NaAs [P4/mmm] by LDA+SOC (remark: doubtful) -> mean density of states in a window of roughly ±0.2 eV centred on EF 0.295 states/eV per atom
WZrC [P3m1] by r2SCAN meta-GGA -> mean density of states in a window of roughly ±0.2 eV centred on EF 0.319 states/eV per atom, average Fermi velocity 2.204 10⁵ m/s
HfTi2CN2 [P3m1] by TPSS -> mean density of states in a window of roughly ±0.2 eV centred on EF 0.360 states/eV per atom
L12 FePt3 [Pm-3m] by revPBE (remark: not the ground state) -> mean density of states in a window of roughly ±0.2 eV centred on EF 0.975 states/eV per atom, average Fermi velocity 3.347 10⁵ m/s, degree of spin polarisation around EF -31.97 %, largest local magnetic moment (spin contribution) 3.298 Bohr magnetons; vs lab value: ordered moment = 3.3 μB (for Fe)
beta-titanium by DFT-LDA -> mean density of states in a window of roughly ±0.2 eV centred on EF 2.010 states/eV per atom, average Fermi velocity 3.270 10⁵ m/s
AuTm [Pm-3m] by r2SCAN meta-GGA (remark: doubtful: the average over energy may be far from the value at the Fermi level itself, and can even change the other way) -> mean density of states in a window of roughly ±0.2 eV centred on EF 3.975 states/eV per atom, average Fermi velocity 1.234 10⁵ m/s, degree of spin polarisation around EF -86.34 %
CuMg [Pm-3m] by AM05 -> mean density of states in a window of roughly ±0.2 eV centred on EF 0.297 states/eV per atom, average Fermi velocity 11.64 10⁵ m/s
WSiGe2 [P-4m2] by GGA-PBE -> mean density of states in a window of roughly ±0.2 eV centred on EF 1.004 states/eV per atom, average Fermi velocity 3.027 10⁵ m/s
HgNi2Si [P4/mmm], under 16 GPa pressure by DFT-LDA -> mean density of states in a window of roughly ±0.2 eV centred on EF 0.330 states/eV per atom, average Fermi velocity 6.544 10⁵ m/s
BiTl [Pm-3m] by revTPSS -> mean density of states in a window of roughly ±0.2 eV centred on EF 0.596 states/eV per atom
TiWN2 [P3m1] by GGA-PBE -> mean density of states in a window of roughly ±0.2 eV centred on EF 0.219 states/eV per atom, average Fermi velocity 2.546 10⁵ m/s
Cu2Na [P6/mmm] by r2SCAN meta-GGA -> mean density of states in a window of roughly ±0.2 eV centred on EF 0.272 states/eV per atom
AlCuRuNb [Pmmm], +0.8% (001) biaxial strain by r2SCAN meta-GGA -> mean density of states in a window of roughly ±0.2 eV centred on EF 0.450 states/eV per atom, average Fermi velocity 5.459 10⁵ m/s, elastic strain energy 2.254 meV atom⁻¹, average in-plane stress (tensile positive) 3.321 GPa
SnIn5 [R32] by DFT-LDA -> mean density of states in a window of roughly ±0.2 eV centred on EF 0.443 states/eV per atom
scandium monoarsenide [Fm-3m], in the unit cell of ScS by GGA-PBEsol -> mean density of states in a window of roughly ±0.2 eV centred on EF 0.138 states/eV per atom
η-AuSn4 [Ccce], -0.75% biaxial strain in the (010) plane by DFT-LDA -> mean density of states in a window of roughly ±0.2 eV centred on EF 0.448 states/eV per atom
ordered SnSe0.5Te1.5 [Pm], in the unit cell of Pt2SeTe3 by RPBE -> mean density of states in a window of roughly ±0.2 eV centred on EF 0.451 states/eV per atom
TaNbP2 [Pmm2], -0.8% uniaxial strain along [010] by GGA-PBEsol -> mean density of states in a window of roughly ±0.2 eV centred on EF 0.209 states/eV per atom
ZrTaCo4Si4 [C2/m] by GGA-PBE -> mean density of states in a window of roughly ±0.2 eV centred on EF 0.475 states/eV per atom
TiZr2HfSi4 [Pm] by WC -> mean density of states in a window of roughly ±0.2 eV centred on EF 0.284 states/eV per atom
iron(III) oxychloride, 2D sheet by GGA-PBEsol (remark: doubtful) -> mean density of states in a window of roughly ±0.2 eV centred on EF 0.946 states/eV per atom
Heusler SnCo2Ti, under 3 GPa pressure by GGA-PBE (remark: doubtful) -> mean density of states in a window of roughly ±0.2 eV centred on EF 0.309 states/eV per atom
InTlK2 [F-43m] by TPSS -> mean density of states in a window of roughly ±0.2 eV centred on EF 0.251 states/eV per atom, average Fermi velocity 5.620 10⁵ m/s
hcp elemental cadmium, -1.5% (10-10) biaxial strain by revPBE+D3(BJ) -> mean density of states in a window of roughly ±0.2 eV centred on EF 0.232 states/eV per atom, average Fermi velocity 13.65 10⁵ m/s